Calculated properties

At the the study of adsorption in HSE06+D4 (starting from r2SCAN's structures) level, the (112) surface of ScIrAl5 [P4/mmm] shows a ΔE$_{ads}$ of Cl (HSE06-D4) of -2.21 eV. At the the study of adsorption in HSE06+D4 (starting from r2SCAN's structures) level, a (11$\bar{2}$1)-oriented surface of Ni$_{6}$Si$_{2}$B [P$\bar{6}$2m] shows a ΔE$_{ads}$ of Cl (HSE06-D4) of -1.74 eV. At the the study of adsorption in HSE06+D4 (starting from r2SCAN's structures) level, a (111)-oriented surface of Al$_{3}$Y$_{2}$Si [Pmm2] shows a ΔE$_{ads}$ of Cl (HSE06-D4) of -2.23 eV. At the the study of adsorption in HSE06+D4 (starting from r2SCAN's structures) level, the (001) surface of La3Nb2N6 [I4/mmm] shows a ΔE$_{ads}$ of Cl (HSE06-D4) of -2.83 eV. At the the study of adsorption in HSE06+D4 (starting from r2SCAN's structures) level, the (02-21) surface of Lu2AgAl3 [R-3m] (slab: large) shows a ΔE$_{ads}$ of Cl (HSE06-D4) of -2.69 eV, an OH adsorption energy (HSE06+D4) of -2.24 eV and an E$_{ads}$(Cl) − E$_{ads}$(OH) (HSE06+D4) of -0.448 eV. According to the study of adsorption in HSE06+D4 (starting from r2SCAN's structures), a (11$\bar{1}$)-oriented surface of Ni$_{5}$B$_{2}$ [C2/c] has a ΔE$_{ads}$ of Cl (HSE06-D4) of -1.77 eV. At the the study of adsorption in HSE06+D4 (starting from r2SCAN's structures) level, a (10$\bar{1}$0)-oriented surface of 312 MAX phase Ti$_{3}$GeC$_{2}$ shows a ΔE$_{ads}$ of Cl (HSE06-D4) of -1.85 eV. At the the study of adsorption in HSE06+D4 (starting from r2SCAN's structures) level, a (101)-oriented surface of AlRhPr [Pnma] shows a ΔE$_{ads}$ of Cl (HSE06-D4) of -2.57 eV. At the the study of adsorption in HSE06+D4 (starting from r2SCAN's structures) level, a (10$\bar{1}$0)-oriented surface of NbTi$_{3}$Ge$_{2}$C$_{2}$ [P3m1] (remark: on one of two sides that nearly tie) shows a ΔE$_{ads}$ of Cl (HSE06-D4) of -1.88 eV.